DFT results

Compound, Functional, Remark, "Adatom adsorption energy E_ads (gas-phase atom as zero, negative if bound) [eV]"
single Ru adatom on the Cu(100) surface whose outermost layer is one-quarter Sb, PBEsol, "the same calculation in r2SCAN+rVV10 missed its lab check on metal adatoms; the adatom is metastable, as it's lower once it enters or rearranges the surface; the added element's arrangement is assumed", -4.243
single Mo adatom on the W(110) surface whose outermost layer is one-quarter Ru, PBEsol, the same calculation in r2SCAN+rVV10 missed its lab check on metal adatoms; the added element's arrangement is assumed, -6.168
single Ru adatom on 1 ML pseudomorphic Nb/Mo(110), r2SCAN+rVV10, this method missed its lab check on metal adatoms; the added element's arrangement is assumed, -6.186
a single Ir adatom on Ir(111) with Ti in a quarter of its top layer, r2SCAN+rVV10, this method missed its lab check on metal adatoms; the added element's arrangement is assumed, -6.024
single Cu atom adsorbed on the H-passivated Ge(100)-2×1 surface with one H per dimer atom, r2SCAN+rVV10, "this method missed its lab check on metal adatoms; the adatom is metastable, as it's lower once it enters or rearranges the surface", -1.730
single Mn adatom on one-layer WSe2, HSE06+D3(BJ)//r2SCAN+rVV10, the same calculation in r2SCAN+rVV10 missed its lab check on metal adatoms, -0.435
a single Rh adatom on Rh(111) with Mn in a quarter of its top layer, r2SCAN+rVV10, this method missed its lab check on metal adatoms; the program warned about an electronic state; the added element's arrangement is assumed, -4.484
single cobalt adatom on the (0001) surface of ruthenium whose outermost layer is 25 at.% cobalt, PBEsol, the same calculation in r2SCAN+rVV10 missed its lab check on metal adatoms; the added element's arrangement is assumed, -4.845
single Ta adatom on the bare Ti termination of TiN(111), r2SCAN+rVV10, this method missed its lab check on metal adatoms; the program warned about an electronic state; the slab's magnetism may be an artefact, -6.215
isolated Au adatom on the bare AlN(10-10) surface, r2SCAN+rVV10, this method missed its lab check on metal adatoms, -2.431
a single Rh adatom on bare TaC(100), rev-vdW-DF2, the same calculation in r2SCAN+rVV10 missed its lab check on metal adatoms, -5.183
single Si adatom on one-layer MoS2, PBEsol, not checked against measurements; functionals disagree on its spin, -1.775
isolated Zn adatom on the bare GaN(10-10) surface, rev-vdW-DF2, the same calculation in r2SCAN+rVV10 missed its lab check on metal adatoms, -0.843
isolated Ru adatom on the bare InP(110) surface, PBEsol, "the same calculation in r2SCAN+rVV10 missed its lab check on metal adatoms; the adatom is metastable, as it's lower once it enters or rearranges the surface; it lies within the top layers, so is no ordinary adatom", -5.064
single Ru adatom on the Co(0001) surface whose outermost layer is one-quarter Ir, RPBE, the same calculation in r2SCAN+rVV10 missed its lab check on metal adatoms; the added element's arrangement is assumed, -4.112
single Mo adatom on the Ta(110) surface whose outermost layer is one-quarter W, RPBE, the same calculation in r2SCAN+rVV10 missed its lab check on metal adatoms; the added element's arrangement is assumed, -5.019